First-principles data

HSE06 predicts that Be4CdZn3S8 (#156) has a calculated minimum direct band gap of 3.293 eV.